Q: What does r2SCAN0 give for neutral Oᵢ in monoclinic IrO₄Rb₄ (C2/m) (periodic cell with 36 atoms)?
A: The theoretical gap between filled and empty levels is 2.742 eV, the net spin moment of the cell is 12 μB and the largest spin moment on one atom is 1.479 μB.

Q: What does HSE06 hybrid DFT give for the (001) surface of Hf2Ti2N3 (C2/m) (10.1 Å film) (remark: doubtful: it includes the strain energy of another functional's geometry)?
A: The surface energy is 2.13 J/m2.